Calculated properties

Task: estimate the DFT (PBEsol) result for CuSbTe2O8 (Pm, no. 6) (in the CuSbSe2O8 lattice) (remark: doubtful).
Answer: average Te-site bond length (4 nearest neighbors) 1.857 Å

Task: estimate the DFT (PBE) result for Cu2CoSnTe4 (C2).
Answer: average Te-site bond length (4 nearest neighbors) 2.647 Å